First-principles data

[RPBE] scandium at a Σ3 (110) twist grain boundary in body-centered cubic molybdenum, GB solute coverage = 1.19 atoms nm⁻² (remark: the same calculation in r2SCAN missed its lab check; the solute's site lies off the boundary plane): E_seg at the most stable site (reference: most stable site in bulk Mo, negative = bound) = 0.12 eV